First-principles data

compound, functional, interface energy [J/m²]
Mo2N on InAlP2(001), r2SCAN meta-GGA, 0.85